Calculated properties

Ti4NbRu5 (P4/mmm, No. 123), (110)-oriented surface, slab thickness = 4.3 Å
functional: r2SCAN
workfunction: 4.41 eV

TiV3 (P4/nmm, No. 129), (100)-oriented surface, slab thickness = 8.9 Å
functional: r2SCAN
workfunction: 3.55 eV